Calculated properties

antifluorite Na2Se (110) surface (space group Fm-3m), 4.8 Å film by HSE06@PBE → theoretical VBM–CBM gap 2.9 eV
CrPAs (space group C2/m) by SevenNet-0 (machine-learned potential) (remark: doubtful: it relaxed to a cell whose proportions differ from the given one's by over 8%) → atomic volume 14 Å3/atom